Q: What does r2SCAN+rVV10 give for the band of the bend of CH bonded to two C and Hf (mixed with the C-C stretch of CH bonded to two C and Hf; the 4th highest in wavenumber of 6 such; 4 modes per cell) at the reacting site before the step O-Hf(C5H5)2Cl* + H2O → O-Hf(C5H5)2(OH)* + HCl (earlier: HfCp2Cl2 binds at O-H and loses Cl as HCl) on hydroxylated (101) face of α-cristobalite SiO₂ with 4.9 OH nm⁻² present as single silanols (simulation cell of 1.6 nm²) (remark: such values missed their lab check in r2SCAN+rVV10)?
A: The harmonic wave number of the lowest-energy mode in the band is 1028 cm⁻¹, the maximum harmonic wavenumber among the band's modes is 1043 cm⁻¹, the ν̃_harm (E ⊥ surface) is 1043 cm⁻¹ and the harmonic IR band position for light polarized parallel to the surface is 1033 cm⁻¹.